We ran r2SCAN+rVV10 on the reaction Si-C + H2 → Si-H + H-C of one molecule with one Si-C bond in CH2-bridged OSG (SiCOH) with CH2 at 25% of the bridging sites (modeled as Si32C16O48H32) (at one 1.86 Å bond picked as typical, with the attacked Si bonded to 2 O and 2 C, and the leaving C to 2 H and 2 Si at angles of 107°, 110° and 115° to the bond, with the molecule beside it, before it reacts) (remark: the glass is a bond-switching model) and found that its Bader charge of the attacked Si is 3.04 e, its Bader charge of the leaving C is -1.39 e, its Bader charge of the molecule's attacking H is -0.01 e and its Bader charge of the transferred H is 0.00 e.
When the reaction Si-O + H2O → Si-OH + H-O of one molecule with one Si-O bond in Y2Si2O7 in the amorphous state (at one 1.62 Å bond picked for a low transition state, with the attacked Si bonded to 4 O, and the leaving O to 1 Si and 2 Y at angles of 94° and 126° to the bond, with the molecule beside it, before it reacts) is calculated with r2SCAN+rVV10 (remark: a learned potential made the glass; other bonds change too), the Bader charge of the attacked Si is 3.22 e, the Bader charge of the leaving O is -1.57 e, the Bader charge of the molecule's O is -1.33 e and the Bader charge of the transferred H is 0.63 e.
We ran r2SCAN+rVV10 on the reaction Si-N + NH3 → Si-NH2 + H-N of one molecule with one Si-N bond in amorphous hydrogenated silicon carbonitride (a-SiCN:H) containing 21 at.% hydrogen (Si46N32C26H28 model) (at one 1.84 Å bond picked for a low transition state, with the attacked Si bonded to 1 N and 3 C, and the leaving N to 3 Si at angles of 84° and 132° to the bond, in the product) (remark: the glass is a bond-switching model) and found that its Bader charge of the attacked Si is 2.84 e, its Bader charge of the leaving N is -2.00 e, its Bader charge of the molecule's N is -1.62 e and its Bader charge of the transferred H is 0.47 e.
We ran r2SCAN+rVV10 on the reaction Si-O + H2O → Si-OH + H-O of one molecule with one Si-O bond in Hf2Si2O5N2 in the amorphous state (at one 1.64 Å bond picked for a low transition state, with the attacked Si bonded to 3 O and 1 N, and the leaving O to 1 Si and 2 Hf at angles of 90° and 138° to the bond, before the molecule comes) (remark: a learned potential made the glass) and found that its Bader charge of the attacked Si is 3.18 e and its Bader charge of the leaving O is -1.52 e.
When the reaction Si-O + H2S → Si-SH + H-O of one molecule with one Si-O bond in organosilica glass (SiCOH) with Si:CH3 = 3:2 (model composition Si27C18O45H54) (at one 1.63 Å bond picked as typical, with the attacked Si bonded to 3 O and 1 C, and the leaving O to 2 Si at an angle of 148° to the bond, in the product) is calculated with r2SCAN+rVV10 (remark: the glass is a bond-switching model), the Bader charge of the attacked Si is 3.02 e, the Bader charge of the leaving O is -1.49 e, the Bader charge of the molecule's S is -0.69 e and the Bader charge of the transferred H is 0.67 e.
When the reaction Si-O + H2 → Si-H + H-O of one molecule with one Si-O bond in amorphous Si40O40N18C10H14 cell representing SiOCN with 11 at.% H (at one 1.63 Å bond picked as typical, with the attacked Si bonded to 2 O, 1 N and 1 C, and the leaving O to 2 Si at an angle of 126° to the bond, in the product) is calculated with r2SCAN+rVV10 (remark: the glass is a bond-switching model; the attacked bond doesn't fully break), the Bader charge of the attacked Si is 2.97 e, the Bader charge of the leaving O is -1.54 e, the Bader charge of the molecule's attacking H is -0.68 e and the Bader charge of the transferred H is 0.68 e.
We ran r2SCAN+rVV10 on the reaction Si-H + H2 → Si-H + H2 of one molecule with one Si-H bond in a-SiN:H ([H] = 20 at.%, cell composition Si44N62H26) (at one 1.47 Å bond picked for a low product, with the attacked Si bonded to 1 H and 3 N, and the leaving H to 1 Si, in the product) (remark: the glass is a bond-switching model) and found that its Bader charge of the attacked Si is 2.96 e and its Bader charge of the molecule's attacking H is -0.66 e.
We ran r2SCAN+rVV10 on the reaction Si-O + H2O → Si-OH + H-O of one molecule with one Si-O bond in F-doped silicon oxide (SiOF) with 7 at.% F (amorphous Si36F8O68 model) (at one 1.62 Å bond picked for a low transition state, with the attacked Si bonded to 1 F and 3 O, and the leaving O to 2 Si at an angle of 135° to the bond, before the molecule comes) (remark: the glass is a bond-switching model) and found that its Bader charge of the attacked Si is 3.28 e and its Bader charge of the leaving O is -1.63 e.
When the reaction Si-C + NH3 → Si-NH2 + H-C of one molecule with one Si-C bond in hydrogenated amorphous silicon carbide (a-SiC:H, 42 at.% H, Si40C44H60 cell) (at one 1.91 Å bond picked as typical, with the attacked Si bonded to 4 C, and the leaving C to 1 H and 3 Si at angles of 107°, 111° and 115° to the bond, in the product) is calculated with r2SCAN+rVV10 (remark: the glass is a bond-switching model; other bonds change too), the Bader charge of the attacked Si is 2.74 e, the Bader charge of the leaving C is -1.39 e, the Bader charge of the molecule's N is -1.66 e and the Bader charge of the transferred H is -0.06 e.
We ran r2SCAN+rVV10 on the reaction Si-CH3 + H2 → Si-H + CH4 of one molecule with one Si-CH3 bond in low-k organosilicate glass (SiCOH) with a 1:3 CH3:Si ratio (Si30C10O55H30 supercell) (at one 1.84 Å bond picked for a low transition state, with the attacked Si bonded to 3 O and 1 C, and the leaving C to 3 H and 1 Si at angles of 109°, 110° and 115° to the bond, with the molecule beside it, before it reacts) (remark: the glass is a bond-switching model) and found that its Bader charge of the attacked Si is 3.15 e, its Bader charge of the leaving C is -0.79 e, its Bader charge of the molecule's attacking H is -0.01 e and its Bader charge of the transferred H is 0.01 e.
When the reaction Si-O + NH3 → Si-NH2 + H-O of one molecule with one Si-O bond in OSG network (SiCOH) of composition Si22C22O33H66 with as many CH3 groups as silicon atoms (at one 1.63 Å bond picked as typical, with the attacked Si bonded to 3 O and 1 C, and the leaving O to 2 Si at an angle of 133° to the bond, in the product) is calculated with r2SCAN+rVV10 (remark: the glass is a bond-switching model), the Bader charge of the attacked Si is 3.12 e, the Bader charge of the leaving O is -1.47 e, the Bader charge of the molecule's N is -1.64 e and the Bader charge of the transferred H is 0.64 e.
We ran r2SCAN+rVV10 on the reaction Si-CH3 + HBr → Si-Br + CH4 of one molecule with one Si-CH3 bond in amorphous hydrogenated silicon carbonitride (a-SiCN:H) containing 39 at.% hydrogen (Si36N22C28H54 model) (at one 1.88 Å bond picked for a low transition state, with the attacked Si bonded to 1 N and 3 C, and the leaving C to 3 H and 1 Si at angles of 106°, 112° and 116° to the bond, at the transition state) (remark: the glass is a bond-switching model) and found that its Bader charge of the attacked Si is 2.81 e, its Bader charge of the leaving C is -0.70 e, its Bader charge of the molecule's Br is -0.61 e and its Bader charge of the transferred H is 0.28 e.
We ran r2SCAN+rVV10 on the reaction Si-N + H2 → Si-H + H-N of one molecule with one Si-N bond in amorphous Si28B24N54C8H10 cell representing SiBCN with 8 at.% H (at one 1.74 Å bond picked as typical, with the attacked Si bonded to 4 N, and the leaving N to 1 B and 2 Si at angles of 116° and 121° to the bond, at the transition state) (remark: the glass is a bond-switching model; other bonds change too; the attacked bond doesn't fully break) and found that its Bader charge of the attacked Si is 3.08 e, its Bader charge of the leaving N is -2.12 e, its Bader charge of the molecule's attacking H is -0.57 e and its Bader charge of the transferred H is 0.38 e.
We ran r2SCAN+rVV10 on the reaction Si-O + H2O → Si-OH + H-O of one molecule with one Si-O bond in amorphous ZrSiO4 (at one 1.62 Å bond picked for a low product, with the attacked Si bonded to 4 O, and the leaving O to 1 Si and 2 Zr at angles of 90° and 171° to the bond, with the molecule beside it, before it reacts) (remark: a learned potential made the glass; other bonds change too) and found that its Bader charge of the attacked Si is 3.23 e, its Bader charge of the leaving O is -1.48 e, its Bader charge of the molecule's O is -1.33 e and its Bader charge of the transferred H is 0.67 e.
When the reaction Si-O + H2 → Si-H + H-O of one molecule with one Si-O bond in PSG with a 1:8 P:Si atomic ratio (modeled as Si32P4O74) (at one 1.63 Å bond picked as typical, with the attacked Si bonded to 4 O, and the leaving O to 2 Si at an angle of 130° to the bond, with the molecule beside it, before it reacts) is calculated with r2SCAN+rVV10 (remark: the glass is a bond-switching model), the Bader charge of the attacked Si is 3.26 e, the Bader charge of the leaving O is -1.63 e, the Bader charge of the molecule's attacking H is 0.00 e and the Bader charge of the transferred H is 0.00 e.
We ran r2SCAN+rVV10 on the reaction Si-O + H2O → Si-OH + H-O of one molecule with one Si-O bond in CaMgSi2O6 in the amorphous state (at one 1.59 Å bond picked as typical, with the attacked Si bonded to 4 O, and the leaving O to 1 Si and 2 Ca at angles of 129° and 130° to the bond, at the transition state) (remark: a learned potential made the glass; other bonds change too; the highest of 2 saddles; the attacked bond doesn't fully break; a higher saddle may lie on the way) and found that its Bader charge of the attacked Si is 3.22 e, its Bader charge of the leaving O is -1.57 e, its Bader charge of the molecule's O is -1.32 e and its Bader charge of the transferred H is 0.63 e.
We ran r2SCAN+rVV10 on the reaction Si-H + HF → Si-F + H2 of one molecule with one Si-H bond in SiN:H (Si-rich, amorphous, H content 13 at.%, model Si52N56H16) (at one 1.48 Å bond picked as typical, with the attacked Si bonded to 1 H and 3 N, and the leaving H to 1 Si, before the molecule comes) (remark: the glass is a bond-switching model) and found that its Bader charge of the attacked Si is 2.98 e and its Bader charge of the leaving H is -0.66 e.
We ran r2SCAN+rVV10 on the reaction Si-O + H2O → Si-OH + H-O of one molecule with one Si-O bond in densified amorphous SiO2 (at one 1.63 Å bond picked as typical, with the attacked Si bonded to 4 O, and the leaving O to 2 Si at an angle of 131° to the bond, with the molecule beside it, before it reacts) (remark: the glass is a bond-switching model; other bonds change too) and found that its Bader charge of the attacked Si is 3.26 e, its Bader charge of the leaving O is -1.63 e, its Bader charge of the molecule's O is -1.39 e and its Bader charge of the transferred H is 0.70 e.
We ran r2SCAN+rVV10 on the reaction Si-O + H2 → Si-H + H-O of one molecule with one Si-O bond in amorphous SiO2 with one OH group to six Si (modelled as Si36O75H6) (at one 1.64 Å bond picked for a low transition state, with the attacked Si bonded to 4 O, and the leaving O to 2 Si at an angle of 120° to the bond, with the molecule beside it, before it reacts) (remark: the glass is a bond-switching model) and found that its Bader charge of the attacked Si is 3.26 e, its Bader charge of the leaving O is -1.62 e, its Bader charge of the molecule's attacking H is -0.01 e and its Bader charge of the transferred H is 0.02 e.
We ran r2SCAN+rVV10 on the reaction Si-O + NH3 → Si-NH2 + H-O of one molecule with one Si-O bond in Si2N2O in the amorphous state (at one 1.63 Å bond picked for a low transition state, with the attacked Si bonded to 3 O and 1 N, and the leaving O to 2 Si at an angle of 120° to the bond, in the product) (remark: a learned potential made the glass; the attacked bond doesn't fully break) and found that its Bader charge of the attacked Si is 3.19 e, its Bader charge of the leaving O is -1.57 e, its Bader charge of the molecule's N is -1.61 e and its Bader charge of the transferred H is 0.68 e.
When the reaction Si-O + HF → Si-F + H-O of one molecule with one Si-O bond in SiOₓ (amorphous, x = 1.75, cell formula Si40O70) (at one 1.63 Å bond picked for a low transition state, with the attacked Si bonded to 4 O, and the leaving O to 2 Si at an angle of 119° to the bond, with the molecule beside it, before it reacts) is calculated with r2SCAN+rVV10 (remark: the glass is a bond-switching model), the Bader charge of the attacked Si is 3.26 e, the Bader charge of the leaving O is -1.61 e, the Bader charge of the molecule's F is -0.80 e and the Bader charge of the transferred H is 0.74 e.
When the reaction Si-O + H2 → Si-H + H-O of one molecule with one Si-O bond in H-free a-SiO_xC_y with 9 at.% C (cell composition Si42C10O64) (at one 1.61 Å bond picked as typical, with the attacked Si bonded to 4 O, and the leaving O to 2 Si at an angle of 121° to the bond, in the product) is calculated with r2SCAN+rVV10 (remark: the glass is a bond-switching model; the attacked bond doesn't fully break), the Bader charge of the attacked Si is 3.14 e, the Bader charge of the leaving O is -1.51 e, the Bader charge of the molecule's attacking H is -0.65 e and the Bader charge of the transferred H is 0.68 e.
When the reaction Si-N + H2 → Si-H + H-N of one molecule with one Si-N bond in Si3N4 in the amorphous state (at one 1.79 Å bond picked for a low transition state, with the attacked Si bonded to 4 N, and the leaving N to 3 Si at angles of 108° and 123° to the bond, in the product) is calculated with r2SCAN+rVV10 (remark: a learned potential made the glass), the Bader charge of the attacked Si is 2.93 e, the Bader charge of the leaving N is -1.96 e, the Bader charge of the molecule's attacking H is -0.67 e and the Bader charge of the transferred H is 0.44 e.
We ran r2SCAN+rVV10 on the reaction Si-O + HF → Si-F + H-O of one molecule with one Si-O bond in Si4O5N2 in the amorphous state (at one 1.64 Å bond picked for a low transition state, with the attacked Si bonded to 3 O and 1 N, and the leaving O to 2 Si at an angle of 94° to the bond, at the transition state) (remark: a learned potential made the glass) and found that its Bader charge of the attacked Si is 3.21 e, its Bader charge of the leaving O is -1.56 e, its Bader charge of the molecule's F is -0.79 e and its Bader charge of the transferred H is 0.69 e.